According to SG4, Bi1 In1 Mg1 (No. 216) (remark: without LO-TO splitting) has a highest optical phonon frequency at Γ of 202 cm^-1.